Computed values

* wurtzite AlN, zinc at the aluminum position next to carbon at the nitrogen position, charge -1, spin 1/2, about C3v symmetry, nucleus: Al with 4 N at 1.89 to 1.93 Å, 2.86 Å from the atom with the most spin: HSE06 (remark: the isotropic part lacks core polarization) ²⁷Al Fermi contact coupling A_iso -2.09 MHz, axial part b of the aluminum-27 hyperfine interaction (A∥ = A_iso + 2b) 0.47 MHz
* alpha-Al2O3, zinc at the aluminum position next to chlorine at the oxygen position, charge +1, spin 1/2, about C1 symmetry, nucleus: Al with 6 O at 1.82 to 2.01 Å, 1.87 Å from the atom with the most spin: r²SCAN on HSE06 geometries (remark: the isotropic part lacks core polarization) ²⁷Al Fermi contact coupling A_iso -23.6 MHz, axial part b of the aluminum-27 hyperfine interaction (A∥ = A_iso + 2b) 0.81 MHz